Relaxed structures from a DFT study of Al on C's site next to N on C's site in C (Fd-3m)

They can include metastable forms, forms that only their symmetry keeps from distorting, and reference structures, such as a clean host or a free molecule. Many lattices were held, and may come from another functional. Learned potentials proposed many of the starting structures, and made any amorphous part.

A supercell with the defect (1 Al, 214 C and 1 N atoms, charge +1, net moment 1 μB), relaxed in HSE06:
216
Lattice="0 0 10.6793 0 -10.6793 0 10.6793 0 0" pbc="T T T"
C 0.446 -10.236 0.446
C 4.004 -10.234 0.446
C 5.783 -8.454 0.448
C 0.442 -6.672 0.447
C 7.564 -6.673 0.446
C 2.222 -4.892 0.448
C 9.344 -4.894 0.444
C 0.445 -3.114 0.446
C 4.002 -3.113 0.449
C 7.567 -3.117 0.447
C 2.224 -1.334 0.445
C 9.346 -1.336 0.446
C 7.567 -10.239 0.453
C 2.21 -8.451 0.46
C 9.354 -8.454 0.454
C 3.998 -6.668 0.457
C 5.782 -4.878 0.461
C 5.785 -1.348 0.457
C 3.111 -9.345 1.337
C 6.675 -9.346 1.336
C 10.239 -9.347 1.339
C 1.328 -7.565 1.342
C 4.892 -7.563 1.338
C 8.456 -7.565 1.335
C 3.111 -5.782 1.341
C 6.674 -5.781 1.336
C 10.233 -5.785 1.334
C 1.334 -4.005 1.336
C 4.894 -3.999 1.342
C 8.456 -4.007 1.334
C 3.113 -2.225 1.335
C 6.675 -2.232 1.341
C 10.235 -2.227 1.335
C 1.335 -0.447 1.334
C 4.894 -0.448 1.337
C 8.458 -0.45 1.339
C 2.223 -10.235 2.224
C 5.785 -10.236 2.224
C 9.347 -10.236 2.225
C 0.444 -8.453 2.226
C 4.003 -8.454 2.225
C 7.566 -8.455 2.223
C 2.223 -6.672 2.228
C 5.784 -6.672 2.224
C 9.347 -6.673 2.222
C 0.445 -4.893 2.224
C 4.002 -4.892 2.227
C 7.567 -4.893 2.223
C 2.224 -3.114 2.225
C 5.784 -3.115 2.226
C 9.346 -3.114 2.224
C 0.445 -1.335 2.224
C 4.003 -1.337 2.223
C 7.567 -1.336 2.226
C 1.331 -9.347 3.11
C 4.893 -9.347 3.111
C 8.458 -9.345 3.111
C 3.115 -7.566 3.115
C 6.677 -7.563 3.108
C 10.24 -7.564 3.109
C 1.336 -5.785 3.115
C 4.895 -5.782 3.113
C 8.459 -5.781 3.108
C 3.113 -4.006 3.115
C 6.676 -4.001 3.109
C 10.236 -4.005 3.113
C 1.334 -2.227 3.113
C 4.894 -2.233 3.107
C 8.456 -2.225 3.114
C 3.111 -0.45 3.109
C 6.674 -0.447 3.112
C 10.235 -0.447 3.114
C 0.445 -10.236 4.002
C 4.002 -10.24 3.995
C 7.568 -10.233 4.003
C 2.216 -8.453 3.995
C 5.786 -8.455 3.997
C 9.358 -8.454 3.991
C 0.447 -6.673 4.002
C 4.007 -6.671 4.006
C 7.571 -6.669 3.99
C 2.225 -4.894 4.005
C 5.785 -4.882 3.992
C 9.348 -4.892 4.001
C 0.446 -3.114 4.003
C 4.003 -3.116 4.002
C 7.568 -3.114 4.001
C 5.785 -1.35 3.99
C 2.224 -1.336 4.003
C 9.346 -1.335 4.003
C 3.093 -9.352 4.872
C 6.669 -9.341 4.888
C 10.238 -9.345 4.891
C 1.334 -7.565 4.892
C 4.903 -7.571 4.891
C 8.482 -7.559 4.866
C 3.116 -5.786 4.896
C 6.682 -5.758 4.868
C 10.241 -5.781 4.889
C 1.336 -4.007 4.893
C 4.895 -4.003 4.891
C 8.46 -4 4.889
C 3.111 -2.233 4.89
C 6.676 -2.23 4.889
C 10.235 -2.225 4.893
C 4.892 -0.481 4.862
C 1.331 -0.45 4.891
C 8.455 -0.446 4.894
C 7.605 -8.433 5.744
C 5.807 -6.633 5.746
C 5.772 -10.273 5.752
C 2.217 -10.239 5.782
C 9.346 -10.233 5.781
C 0.447 -8.455 5.783
C 3.983 -8.462 5.765
C 2.224 -6.673 5.785
C 9.358 -6.669 5.778
C 0.447 -4.893 5.782
C 4.006 -4.893 5.782
C 7.571 -4.88 5.778
C 2.223 -3.117 5.782
C 5.785 -3.115 5.782
C 9.348 -3.114 5.781
C 0.444 -1.336 5.782
C 4 -1.347 5.779
C 7.567 -1.341 5.782
C 4.766 -9.502 6.534
N 6.808 -7.436 6.54
C 1.333 -9.346 6.674
C 8.461 -9.342 6.68
C 3.108 -7.563 6.681
C 10.24 -7.563 6.672
C 1.333 -5.781 6.675
C 4.897 -5.778 6.684
C 8.481 -5.758 6.667
C 3.112 -4.004 6.675
C 6.677 -4 6.672
C 10.24 -4.001 6.672
C 1.328 -2.232 6.673
C 4.893 -2.232 6.672
C 8.46 -2.231 6.673
C 3.087 -0.477 6.671
C 6.677 -0.464 6.673
C 10.236 -0.447 6.674
C 7.602 -6.633 7.542
C 3.978 -10.265 7.553
C 7.599 -10.274 7.578
C 0.446 -10.236 7.564
C 2.221 -8.453 7.566
C 9.352 -8.455 7.563
Al 5.787 -8.437 7.563
C 0.446 -6.672 7.565
C 3.965 -6.631 7.588
C 2.208 -4.878 7.567
C 5.784 -4.885 7.565
C 9.357 -4.882 7.564
C 0.444 -3.115 7.565
C 4.002 -3.115 7.565
C 7.567 -3.115 7.564
C 9.359 -1.351 7.565
C 2.213 -1.348 7.564
C 5.785 -1.343 7.564
C 8.458 -7.571 8.446
C 3.108 -9.342 8.455
C 10.238 -9.347 8.456
C 1.331 -7.562 8.457
C 3.083 -5.752 8.456
C 6.664 -5.778 8.451
C 10.236 -5.782 8.453
C 1.327 -3.998 8.455
C 4.891 -4.001 8.458
C 8.458 -4.003 8.454
C 3.11 -2.229 8.456
C 6.677 -2.232 8.456
C 10.241 -2.233 8.455
C 4.895 -0.461 8.454
C 8.487 -0.481 8.456
C 1.333 -0.448 8.455
C 6.813 -9.501 8.58
C 4.764 -7.428 8.583
C 2.223 -10.234 9.345
C 9.354 -10.241 9.347
C 0.444 -8.454 9.345
C 9.343 -6.671 9.341
C 0.442 -4.892 9.347
C 7.567 -4.893 9.342
C 2.221 -3.113 9.347
C 5.784 -3.115 9.347
C 9.347 -3.116 9.346
C 0.446 -1.337 9.346
C 4.003 -1.339 9.346
C 7.57 -1.347 9.349
C 5.797 -10.266 9.372
C 7.585 -8.463 9.366
C 3.97 -8.432 9.379
C 2.213 -6.667 9.351
C 5.761 -6.632 9.384
C 3.997 -4.88 9.352
C 1.332 -9.345 10.238
C 4.894 -9.342 10.24
C 6.668 -7.563 10.24
C 10.234 -7.566 10.234
C 1.329 -5.782 10.238
C 8.452 -5.786 10.232
C 3.11 -3.999 10.239
C 6.673 -4.004 10.237
C 10.234 -4.006 10.235
C 1.335 -2.225 10.236
C 4.893 -2.229 10.239
C 8.459 -2.233 10.238
C 10.24 -0.45 10.238
C 3.115 -0.445 10.234
C 8.477 -9.352 10.256
C 3.086 -7.564 10.263
C 4.893 -5.753 10.265
C 6.677 -0.477 10.262
